First-principles data

Task: estimate the PBEsol + Landauer transport result for N at the Σ5(001) twist GB in fcc Rh (interstitial, 2.77 solute atoms per nm²) (remark: the same calculation in r2SCAN missed its lab check on pure metals' clean boundaries; may not be converged).
Answer: change in specific resistance relative to the clean grain boundary 0 fΩ m² and Sharvin-corrected specific resistance 0.421 fΩ m²

Q: What does r2SCAN + Landauer transport give for Mg solute at the Σ9 (114)[1-10] STGB in bcc W (substituting for W, 4.69 solute atoms per nm²) (remark: this method missed its lab check on pure metals' clean boundaries; may not be converged)?
A: The change in specific resistance relative to the clean grain boundary is 0.26 fΩ m², the Sharvin-corrected specific resistance is 1.59 fΩ m², the mean electron reflection probability is 58.0 % and the Landauer conductance per unit cross-sectional area is 0.3651 ×10¹⁵ S/m².

Q: What does LAK + Landauer transport give for F at the Σ11 (113)[1-10] STGB in fcc Al (substituting for Al, 2.52 solute atoms per nm²) (remark: the same calculation in r2SCAN missed its lab check on pure metals' clean boundaries; may not be converged)?
A: The change in specific resistance relative to the clean grain boundary is 0.139 fΩ m², the Sharvin-corrected specific resistance is 0.499 fΩ m², the mean electron reflection probability is 41.4 % and the Landauer conductance per unit cross-sectional area is 0.8281 ×10¹⁵ S/m².